First-principles data

formula  symmetry  case  functional  remark  result  experimental value
cubic Y₃GaC  Pm3̄m  -  HSE03  -  average volume per atom 22.9 A^3/atom  -
rhombohedral Ta₂SiC  R3̄m  -  DFT (PBEsol)  -  lowest ω_opt(Γ) (< 0 if imaginary) 120.2 cm⁻¹  -
Pd2Ni3Sn2  R-3m  -  MACE-MPA-0 (machine-learned potential)  without LO-TO splitting  ω_max(Γ) 207 cm⁻¹  -
orthorhombic BaPdPt₂O₆  Cmmm  on the lattice of SrPdPt2O6  hybrid DFT (HSE06)  -  lowest ω_opt(Γ) (< 0 if imaginary) 76.46 cm⁻¹  -
tetragonal MoNi₂Al  P4/mmm  +3% shear strain between [110] and [001]  DFT (r2SCAN)  without LO-TO splitting  ω_max(Γ) 345 cm⁻¹  -
tetragonal CeFeCoP₂  I4̄m2  -  MACE-MPA-0 (machine-learned potential)  -  maximum phonon frequency at Γ (simulation cell) 350.6 cm⁻¹  -
orthorhombic BaSr₃SbBr₅  Imm2  -2.4% biaxial strain in the (010) plane  DFT (r2SCAN)  -  average volume per atom 36.5 A^3/atom  -
monoclinic CaN₂Cl₂  C2/m  +1.6% biaxial strain in the (001) plane  MACE-MPA-0+D3(BJ) (machine-learned potential)  -  average volume per atom 27.5 A^3/atom  -
cubic Mn₅Al₃  Im3̄m  -  LDA (VWN)  -  density of states N(E) averaged over approximately EF ± 0.2 eV 1.458 states/eV per atom; spin polarisation in the vicinity of the Fermi level -25.26 %; maximum spin magnetic moment on a single atom 2.217 μB  -
L12 Fe3Pt  Pm-3m  -1.5% biaxial strain in the (111) plane  SCAN  -  density of states N(E) averaged over approximately EF ± 0.2 eV 0.856 states/eV per atom; mean Fermi velocity ⟨vF⟩ 3.298 10⁵ m/s; spin polarisation in the vicinity of the Fermi level -72.34 %; maximum spin magnetic moment on a single atom 3.024 μB  unstrained Fe3Pt (Cu3Au type, Pm-3m): ordered moment 2.7 μB (for Fe, 4.2 K, atomically ordered)
trigonal SrMgS₂O₈  P3̄m1  -  MACE-MPA-0 (machine-learned potential)  -  average volume per atom 13.8 A^3/atom  -
tetragonal Fe₆Pt₄NiPd  I4/mmm  -  optPBE-vdW  -  density of states N(E) averaged over approximately EF ± 0.4 eV 0.814 states/eV per atom; spin polarisation in the vicinity of the Fermi level -47.38 %; maximum spin magnetic moment on a single atom 2.885 μB; mixing enthalpy with respect to P4/mmm Fe₃Pt₂Pd and P4/mmm Fe₃Pt₂Ni 3.744 meV/atom  -
tetragonal RbMgH₂F  P4/mmm  -  WC  -  Debye temperature (elastic) 459.8 K  -
triclinic SeTe₂  P1  -0.5% biaxial strain in the (001) plane  SCAN  -  calculated energy gap 0.66 eV  -
L21 ScAu₂Al  -  -  PET-OMAD-S (machine-learned potential)  -  average volume per atom 17.2 A^3/atom  -
1T-TiS₂  -  +1% uniaxial strain along [11-20]  r²SCAN+D3(BJ)  -  lattice parameter a 3.407 Å; unit cell dimension c 5.687 Å; density 3.234 g cm⁻³; average nearest-neighbor distance 2.412 Å; minimum distance from Ti to its nearest neighbors 2.412 Å; maximum distance from Ti to its first-shell neighbors 2.422 Å  unstrained TiS2 (1T, P-3m1): a = 3.4, c = 5.7 Å; unstrained TiS2 (hexagonal, P-3m1): density 3.22 g/cm³